First-principles data

compound & space group & system & theory & remark & density of states within about 0.2 eV of the Fermi energy [states/eV per atom] \\
\hline
HfPtSe4 & C2/m & (100) biaxial strain, ε∥ = +3.6%, ε⊥ = 0 & DFT (LDA) & doubtful & 0.140 \\
ZrMoS4 & P-6m2 & -2.4% biaxial strain in the (0001) plane & r²SCAN+rVV10 & doubtful & 0.122 \\